| Formula | Space group | Functional | Result |
|---|---|---|---|
| CuPdTi<sub>4</sub> | P4/mmm | DFT (r2SCAN) | ⟨q<sub>Bader</sub>⟩(Pd) -1.27 e; ⟨q<sub>Bader</sub>⟩(Cu) -1.17 e |
| hexagonal Laves phase Be<sub>2</sub>Re | - | DFT (r2SCAN) | ⟨q<sub>Bader</sub>⟩(Re) -2.27 e |
| Pd<sub>7</sub>Sb<sub>2</sub>Zn | I4/mmm | DFT (r2SCAN) | ⟨q<sub>Bader</sub>⟩(Pd) -0.25 e; ⟨q<sub>Bader</sub>⟩(Zn) 0.56 e; ⟨q<sub>Bader</sub>⟩(Sb) 0.61 e |
| Y3Ga9Al2 | Immm | DFT (r2SCAN) | ⟨q<sub>Bader</sub>⟩(Y) 1.57 e; ⟨q<sub>Bader</sub>⟩(Ga) -0.67 e; ⟨q<sub>Bader</sub>⟩(Al) 0.67 e |
| MnSbSe | P2<sub>1</sub>/c | DFT (r2SCAN) | ⟨q<sub>Bader</sub>⟩(Mn) 0.93 e; ⟨q<sub>Bader</sub>⟩(Sb) -0.07 e; ⟨q<sub>Bader</sub>⟩(Se) -0.86 e |
| Sc2RuZn | P4/mmm | DFT (r2SCAN) | ⟨q<sub>Bader</sub>⟩(Sc) 1.49 e; ⟨q<sub>Bader</sub>⟩(Ru) -1.84 e; ⟨q<sub>Bader</sub>⟩(Zn) -1.13 e |
| F<sub>4</sub>Fr | P2<sub>1</sub>/c | DFT (r2SCAN) | ⟨q<sub>Bader</sub>⟩(Fr) 0.98 e; ⟨q<sub>Bader</sub>⟩(F) -0.24 e |
| Ge<sub>2</sub>SrY<sub>2</sub> | P4/mbm | DFT (r2SCAN) | ⟨q<sub>Bader</sub>⟩(Sr) 1.13 e; ⟨q<sub>Bader</sub>⟩(Y) 1.28 e; ⟨q<sub>Bader</sub>⟩(Ge) -1.80 e |
| Ba2LaFeO6 | Fm-3m | r²SCAN+U | ⟨q<sub>Bader</sub>⟩(Ba) 1.58 e; ⟨q<sub>Bader</sub>⟩(La) 2.05 e; ⟨q<sub>Bader</sub>⟩(Fe) 2.02 e; ⟨q<sub>Bader</sub>⟩(O) -1.21 e |
| BiCa<sub>2</sub>SbZr<sub>2</sub> | P4mm | r²SCAN+rVV10 | ⟨q<sub>Bader</sub>⟩(Ca) 1.35 e; ⟨q<sub>Bader</sub>⟩(Zr) 0.53 e; ⟨q<sub>Bader</sub>⟩(Bi) -1.83 e; ⟨q<sub>Bader</sub>⟩(Sb) -1.92 e |
| MgPd15In4 | P4/mmm | DFT (r2SCAN) | ⟨q<sub>Bader</sub>⟩(Mg) 1.62 e; ⟨q<sub>Bader</sub>⟩(Pd) -0.34 e; ⟨q<sub>Bader</sub>⟩(In) 0.85 e |
| Cu<sub>19</sub>La<sub>5</sub>P<sub>12</sub> | P-62m | DFT (r2SCAN) | ⟨q<sub>Bader</sub>⟩(La) 1.59 e; ⟨q<sub>Bader</sub>⟩(Cu) 0.21 e; ⟨q<sub>Bader</sub>⟩(P) -0.99 e |
| Ag<sub>2</sub>AlCa<sub>2</sub> | C2/m | DFT (r2SCAN) | ⟨q<sub>Bader</sub>⟩(Ca) 1.36 e; ⟨q<sub>Bader</sub>⟩(Ag) -1.62 e; ⟨q<sub>Bader</sub>⟩(Al) 0.52 e |
| SRO214 | I4<sub>1</sub>/acd | DFT (r2SCAN) | ⟨q<sub>Bader</sub>⟩(Sr) 1.59 e; ⟨q<sub>Bader</sub>⟩(Ru) 1.81 e; ⟨q<sub>Bader</sub>⟩(O) -1.25 e |
| Ba<sub>4</sub>NbO<sub>12</sub>Pd<sub>3</sub> | R-3m | DFT (r2SCAN) | ⟨q<sub>Bader</sub>⟩(Ba) 1.63 e; ⟨q<sub>Bader</sub>⟩(Pd) 1.36 e; ⟨q<sub>Bader</sub>⟩(Nb) 2.79 e; ⟨q<sub>Bader</sub>⟩(O) -1.12 e |
| In<sub>2</sub>IrLa<sub>6</sub>Rh | R-3 | DFT (r2SCAN) | ⟨q<sub>Bader</sub>⟩(La) 1.25 e; ⟨q<sub>Bader</sub>⟩(Rh) -1.73 e; ⟨q<sub>Bader</sub>⟩(Ir) -1.97 e; ⟨q<sub>Bader</sub>⟩(In) -1.89 e |
| Mn2CuAl | P4mm | DFT (r2SCAN) | ⟨q<sub>Bader</sub>⟩(Mn) 0.04 e; ⟨q<sub>Bader</sub>⟩(Cu) -0.97 e; ⟨q<sub>Bader</sub>⟩(Al) 0.89 e |
| HfRe2 | P63/mmc | DFT (r2SCAN) | ⟨q<sub>Bader</sub>⟩(Hf) 1.68 e; ⟨q<sub>Bader</sub>⟩(Re) -0.84 e |
| Al<sub>2</sub>Cu<sub>3</sub>Pt<sub>4</sub> | P-3m1 | DFT (r2SCAN) | ⟨q<sub>Bader</sub>⟩(Pt) -1.24 e; ⟨q<sub>Bader</sub>⟩(Cu) 0.21 e; ⟨q<sub>Bader</sub>⟩(Al) 2.17 e |
| CuGe<sub>4</sub>Zr<sub>2</sub> | Cmcm | DFT (r2SCAN) | ⟨q<sub>Bader</sub>⟩(Zr) 1.50 e; ⟨q<sub>Bader</sub>⟩(Cu) -0.17 e; ⟨q<sub>Bader</sub>⟩(Ge) -0.71 e |
| Li<sub>2</sub>Sb<sub>2</sub>Th | P-3m1 | r²SCAN+rVV10 | ⟨q<sub>Bader</sub>⟩(Li) 0.87 e; ⟨q<sub>Bader</sub>⟩(Th) 1.86 e; ⟨q<sub>Bader</sub>⟩(Sb) -1.80 e |
| CoPt<sub>4</sub>Sc<sub>5</sub> | P4/mmm | DFT (r2SCAN) | ⟨q<sub>Bader</sub>⟩(Sc) 1.63 e; ⟨q<sub>Bader</sub>⟩(Co) -1.34 e; ⟨q<sub>Bader</sub>⟩(Pt) -1.70 e |
| Co<sub>2</sub>F<sub>8</sub>Ge | P-1 | r²SCAN+U | ⟨q<sub>Bader</sub>⟩(Co) 1.58 e; ⟨q<sub>Bader</sub>⟩(Ge) 2.83 e; ⟨q<sub>Bader</sub>⟩(F) -0.75 e |
| In4Sn3O12 | P1 | DFT (r2SCAN) | ⟨q<sub>Bader</sub>⟩(In) 1.99 e; ⟨q<sub>Bader</sub>⟩(Sn) 2.57 e; ⟨q<sub>Bader</sub>⟩(O) -1.31 e |